Computed values

| crystal | case | functional | remark | energetically favored charge state with the Fermi level at the top of the valence band of amorphous Al2O3 [e] | q at EF = E_CBM of amorphous Al2O3 [e] |
|---|---|---|---|---|---|
| O_i near the a-Al2O3/a-SiO2 interface | in a-Al2O3, 2.6 Å from interface 1, bonded to 1 Al + 1 Si for q = +1 and 1 Al + 1 Si for q = -2 | DFT (r2SCAN) | one site in one model; shallow levels aren't counted; includes a wider rearrangement of the stack; the defect moves or rebonds away from this site; its depth differs with its charge | -1 | -2 |